Computed values

* orthorhombic Nb<sub>2</sub>AsO<sub>6</sub>F(101) slab (space group Imma, no. 74): DFT-r2SCAN E<sub>surf</sub> 0.1 J/m^2
* YMn2Pd9 (space group P4/mmm), (203) slab: DFT-r2SCAN E<sub>surf</sub> 1.7 J/m^2
* orthorhombic cadmium orthosilicate (Cd<sub>2</sub>SiO<sub>4</sub>) (space group Pnma, no. 62), (310) surface: DFT-r2SCAN E<sub>surf</sub> 0.8 J/m^2
* monoclinic SiSeS(100) slab (space group C2/m, no. 12): r²SCAN+rVV10 E<sub>surf</sub> 0.1 J/m^2
* C54 titanium disilicide(011) slab (space group Fddd, no. 70): DFT-r2SCAN E<sub>surf</sub> 2.0 J/m^2
* Be2PbSiAs4 (space group I-4), (001) surface: DFT-r2SCAN E<sub>surf</sub> 0.8 J/m^2
* RuSn (space group P213), (210) surface: DFT-r2SCAN E<sub>surf</sub> 1.4 J/m^2
* low-temperature Mn<sub>4</sub>Al<sub>11</sub>(110) slab: DFT-r2SCAN E<sub>surf</sub> 1.5 J/m^2
* orthorhombic LiBiSnTe<sub>3</sub>(103) slab (space group Imm2, no. 44): r²SCAN+rVV10 E<sub>surf</sub> 0.3 J/m^2
* monoclinic lithium orthoantimonate (Li<sub>3</sub>SbO<sub>4</sub>) (space group P2/c, no. 13), (011) surface: DFT-r2SCAN E<sub>surf</sub> 1.0 J/m^2
* cubic MgCr<sub>2</sub>Se<sub>4</sub>(111) slab (space group Fd-3m, no. 227): DFT-r2SCAN E<sub>surf</sub> 0.9 J/m^2
* hexagonal Ti<sub>2</sub>Sn(11-20) slab (space group P6<sub>3</sub>/mmc, no. 194): r²SCAN+rVV10 E<sub>surf</sub> 1.7 J/m^2
* tetragonal Th<sub>2</sub>Ge(110) slab (space group I4/mcm, no. 140): DFT-r2SCAN E<sub>surf</sub> 1.4 J/m^2
* chalcopyrite-type CuPN<sub>2</sub>(101) slab: r²SCAN+rVV10 (remark: may be polar) E<sub>surf</sub> 2.0 J/m^2
* rhombohedral Nb<sub>4</sub>Ru(11-20) slab (space group R-3m, no. 166): DFT-r2SCAN E<sub>surf</sub> 2.5 J/m^2
* tetragonal Ti<sub>2</sub>Si(112) slab (space group I4/mcm, no. 140): DFT-r2SCAN E<sub>surf</sub> 2.4 J/m^2
* cubic CaRh<sub>3</sub>C(211) slab (space group Pm-3m, no. 221): DFT-r2SCAN E<sub>surf</sub> 1.9 J/m^2
* tetragonal NbCuSi<sub>2</sub>(001) slab (space group P4/nmm, no. 129): DFT-r2SCAN E<sub>surf</sub> 2.2 J/m^2
* orthorhombic ZrTiCo(201) slab (space group Pnma, no. 62), no spin: DFT-r2SCAN E<sub>surf</sub> 2.1 J/m^2
* Bi3FeO7 (space group P21), (010) surface: r²SCAN+U (remark: perhaps lowered by a distortion) E<sub>surf</sub> 0.6 J/m^2
* PrPd2Ga3 (space group P6/mmm), (21-30) slab: DFT-r2SCAN E<sub>surf</sub> 1.2 J/m^2
* G-lanthanum disilicate(101) slab: DFT-r2SCAN E<sub>surf</sub> 1.0 J/m^2
* orthorhombic Pb<sub>3</sub>GeS<sub>4</sub>(010) slab (space group Pmn2<sub>1</sub>, no. 31): r²SCAN+rVV10 E<sub>surf</sub> 0.3 J/m^2
* CdAl4As4Se (space group Imm2), (152) surface: DFT-r2SCAN E<sub>surf</sub> 0.7 J/m^2
* rhombohedral La<sub>2</sub>MgNi<sub>9</sub>(11-26) slab (space group R3m, no. 160): DFT-r2SCAN E<sub>surf</sub> 1.6 J/m^2
* hexagonal cadmium selenide (CdSe) (space group P6<sub>3</sub>mc, no. 186), (11-21) surface: DFT-r2SCAN E<sub>surf</sub> 0.4 J/m^2
* W5Ge3 (space group I4/mcm), (321) surface: DFT-r2SCAN E<sub>surf</sub> 1.7 J/m^2
* Fe6SiB2 (space group Immm), (111) surface: DFT-r2SCAN E<sub>surf</sub> 2.1 J/m^2
* ZnSiAsP (space group I212121), (013) surface: DFT-r2SCAN E<sub>surf</sub> 0.9 J/m^2
* Sc<sub>2</sub>InC MAX phase(10-10) slab: r²SCAN+rVV10 E<sub>surf</sub> 1.4 J/m^2
* monoclinic cesium dihydrogen phosphite (CsH<sub>2</sub>PO<sub>3</sub>) (space group P2<sub>1</sub>/c, no. 14), (011) surface: DFT-r2SCAN E<sub>surf</sub> 0.1 J/m^2
* DyV2Fe10 (space group Immm), (010) surface: DFT-r2SCAN E<sub>surf</sub> 2.3 J/m^2